Computed values

Cs1 Li3 Nb1 S12 Ta3 (R-3, #148)
functional: r2SCAN
remark: doubtful: the cell and its end members may not have kept one structure
energy of mixing from CsLi3Ta4S12 and CsLi3Nb4S12 in the Im-3 structure: -0.278 meV/atom